Calculated properties

Compound; Case; Functional; net Bader charge on the Zn atom [e]; Δz(Zn), outward positive [Å]; d_min(Zn–surface) [Å]; Number of remaining Zn–surface bonds
ZnF2(110) + 1 ZnF2 unit; added Zn atom (originally bonded to 5 F) carrying 1 Br (the surface has 1 F fewer), periodic surface cell, 1.65 nm² in area; r²SCAN+rVV10; 1.36; 0.09; 1.92; 4